{"formula": "hR6-calcium disilicide(11-20) surface", "case": "7.7 Å film", "xc": "HSE06 hybrid DFT", "remark": "doubtful: it includes the strain energy of another functional's geometry", "surface energy [J/m²]": 0.99}
{"formula": "MoSeTe", "sg": "P63mc, hexagonal", "case": "freestanding sheet, 4 layers", "xc": "sX-LDA", "calculated band gap [eV]": 0.00}
{"formula": "bismuth telluride", "sg": "R3m, rhombohedral", "case": "freestanding sheet, 3 layers", "xc": "HSE06+D3", "mean distance to the nearest neighbour [Å]": 3.083, "height between the outermost atoms [Å]": 28.93, "mean spacing of the layers [Å]": 10.69}
{"formula": "ordered FeAsSb0.75P0.25", "sg": "Cm, monoclinic", "xc": "PET-OMat-S (machine-learned potential)", "formation energy [eV per atom]": -0.13}
{"formula": "Mg2MnO6Pb", "sg": "R3, rhombohedral", "case": "neutral vacancy on the Mg sublattice (site 2 of 2), 40-atom cell, from the pure elements", "xc": "DFT (PBEsol)", "formation energy [eV]": 7.26}
{"formula": "Ir4MgY", "sg": "F-43m, cubic", "case": "neutral Y antisite on the Ir site, 24-atom cell", "xc": "DFT (PBEsol)", "density of states within about 0.4 eV of the Fermi level [states/eV per atom]": 0.724}
{"formula": "Sr2Ir4CuSb3", "sg": "P-4m2", "xc": "DFT (PBEsol)", "density of states within about 0.4 eV of the Fermi level [states/eV per atom]": 0.505}
{"formula": "CSi5", "sg": "P2/m, monoclinic", "case": "neutral vacancy on the Si sublattice (site 1 of 5), 24-atom cell", "xc": "DFT (PBEsol)", "density of states within about 0.4 eV of the Fermi level [states/eV per atom]": 0.184}
{"formula": "GaBAsSb", "sg": "Pmm2", "case": "neutral As vacancy, 32-atom cell", "xc": "GAM", "remark": "doubtful: a label or description may not fit the structure that was computed", "density of states within about 0.4 eV of the Fermi level [states/eV per atom]": 0.128}
{"formula": "BiCaIn2", "sg": "P4/mmm, tetragonal", "case": "neutral In antisite on the Bi site, 32-atom cell", "xc": "HSE06 hybrid DFT", "density of states within about 0.4 eV of the Fermi level [states/eV per atom]": 0.392}
{"formula": "GaLiO6Pb2(10-10) surface", "sg": "P-31m, trigonal", "case": "4.7 Å film", "xc": "MACE-MPA-0 (machine-learned potential)", "surface energy [J/m²]": 1.20}
{"formula": "Y2CuTe", "case": "(010) film, about 11 Å thick (on the ordered crystal's own axes), with Se for the outermost Te", "xc": "HSE06 hybrid DFT", "density of states within about 0.2 eV of the Fermi level [states/eV per atom]": 0.486}
{"formula": "Al2MgPdPt2Zr3", "sg": "Amm2, orthorhombic", "xc": "MACE-MPA-0 (machine-learned potential)", "lowest optical phonon at the zone centre (negative if imaginary) [cm⁻¹]": 81.99}
{"formula": "InMgScZn(110) surface", "sg": "F-43m, cubic", "case": "21.6 Å film", "xc": "HISS", "remark": "doubtful", "density of states within about 0.2 eV of the Fermi level [states/eV per atom]": 0.319}
{"formula": "AlCuTi", "sg": "P-6m2, hexagonal", "case": "neutral Cu antisite on the Al site, 36-atom cell, from the pure elements", "xc": "HSE06 hybrid DFT", "remark": "doubtful: it includes the strain energy of another functional's geometry", "formation energy [eV]": 1.41}
{"formula": "ordered Mg0.25Zn0.75S0.5Se0.5", "sg": "P3m1, trigonal", "case": "neutral Zn self-interstitial, 64-atom cell, from the pure elements", "xc": "SOGGA", "remark": "doubtful: it includes the strain energy of another functional's geometry", "formation energy [eV]": 2.34}
{"formula": "MgTiTa", "sg": "P4/nmm", "xc": "DFT-LDA", "density of states within about 0.4 eV of the Fermi level [states/eV per atom]": 0.989}
{"formula": "Cl6LiLuRb2", "sg": "Fm-3m, cubic", "case": "neutral vacancy on the Lu sublattice, 40-atom cell", "xc": "PBEsol+D3", "net spin moment of the cell [μB]": 1, "largest spin moment on one atom [μB]": 0.234}
{"formula": "IrPdSi2(010) surface", "sg": "Pmc21, orthorhombic", "case": "12.1 Å film", "xc": "optB88-vdW", "remark": "doubtful: it includes the strain energy of another functional's geometry", "surface energy [J/m²]": 1.98}
{"formula": "MoNi4Pt", "sg": "F-43m, cubic", "xc": "rev-vdW-DF2", "density of states within about 0.4 eV of the Fermi level [states/eV per atom]": 1.014}
{"formula": "Hf3Pd5(110) surface", "sg": "P4/mmm, tetragonal", "case": "4.8 Å film", "xc": "WC", "density of states within about 0.2 eV of the Fermi level [states/eV per atom]": 0.831}
{"formula": "niobium diselenide", "sg": "P63/mmc, hexagonal", "case": "Zn at the Nb position (site 1 of 2), 1 in 12", "xc": "r2SCAN+D3(BJ)", "density of states within about 0.4 eV of the Fermi level [states/eV per atom]": 0.569}
{"formula": "ordered SrPt2Ga0.5Al1.5", "sg": "C222, orthorhombic", "xc": "HSE06 hybrid DFT", "density of states within about 0.4 eV of the Fermi level [states/eV per atom]": 0.385}
{"formula": "aluminum selenide", "sg": "P3m1, trigonal", "case": "freestanding sheet, 2 layers", "xc": "r2SCAN+D3(BJ)", "cleavage energy [J/m²]": 0.50}